First-principles data

When a neutral Ru-on-Fe antisite in FeP4Ru (P2/m) (24-atom cell) is calculated with GGA-PBEsol, the calculated energy separation between the highest filled and lowest empty states is 0.173 eV.

When a neutral Zr vacancy in Tl2ZrSe3 (P21/m) (24-atom cell) is calculated with OFR2, the calculated energy separation between the highest filled and lowest empty states is 0.196 eV.